{"formula": "Mg2Hg2Zn3Te7", "sg": "R3m, #160", "xc": "r2SCAN meta-GGA", "average volume per atom [Å^3/atom]": 32.0}
{"formula": "KTl2InF4", "sg": "Pm, #6", "xc": "r2SCAN meta-GGA", "average volume per atom [Å^3/atom]": 21.2}
{"formula": "PdIn", "sg": "Pnma", "xc": "AM05", "average volume per atom [Å^3/atom]": 17.7}
{"formula": "Li2MgZnAs2", "sg": "P-4m2, #115", "xc": "DFT (PBEsol)", "average volume per atom [Å^3/atom]": 18.2}
{"formula": "Sn7Si3", "sg": "R3m", "xc": "HSE06 hybrid DFT", "average volume per atom [Å^3/atom]": 30.2}
{"formula": "boron monosulfide (BS)", "sg": "R3m, #160", "xc": "rev-vdW-DF2", "average volume per atom [Å^3/atom]": 13.7}
{"formula": "Ti2In", "sg": "Cmcm, #63", "case": "-1.5% biaxial strain in the (001) plane", "xc": "r2SCAN+SOC", "average volume per atom [Å^3/atom]": 18.0}
{"formula": "SrMgAl4", "sg": "P6/mmm, #191", "case": "-1% uniaxial strain along [11-20]", "xc": "HSE06 hybrid DFT", "average volume per atom [Å^3/atom]": 22.2}
{"formula": "Ga5PAsSb3", "sg": "R3m, #160", "case": "-0.8% biaxial strain in the (10-10) plane", "xc": "PET-OMAD-S (machine-learned potential)", "average volume per atom [Å^3/atom]": 25.3}
{"formula": "Sc3Ga4Si2", "sg": "P-62m", "xc": "DFT-LDA", "average volume per atom [Å^3/atom]": 16.5}
{"formula": "Ti3Ru", "sg": "Immm, #71", "xc": "MACE-MPA-0 (machine-learned potential)", "average volume per atom [Å^3/atom]": 15.6}
{"formula": "MnFeB2", "sg": "Amm2", "xc": "MACE-MPA-0 (machine-learned potential)", "average volume per atom [Å^3/atom]": 7.8}